Simulation summary

According to DD-r2SCAN, a Mn substitutional on Ga in ZnGaInO4 in P2/m (ordered-cation model, N↑ − N↓ equivalent to 3 μB at q = +1 and 4 μB at q = 0) (remark: such barriers missed their lab check, and real ones can be far lower) has a classical activation energy for electron capture at charge +1, from the CC diagram of 0.27 eV, an E_b (Marcus), electron capture, q = +1 of 0.39 eV and a hole capture barrier from Marcus theory (initial charge state 0) of 0.00 eV.
According to PBEsol, wurtzite-structure Ga0.75Sc0.25N with 12.5% of its cation sites occupied by B (cell and ions relaxed to zero stress, single Ga30Sc12B6N48 SQS cell) (remark: not checked against measurements) has a basal-plane static dielectric constant at fixed strain of 13.26 and a low-frequency dielectric constant for E ∥ c, clamped cell of 15.20.